Simulation summary

Formula; Case; Method; Calculated band gap [eV]
zinc blende SnGe; +1% [111] uniaxial strain, lateral dimensions fixed; PBE; 0.0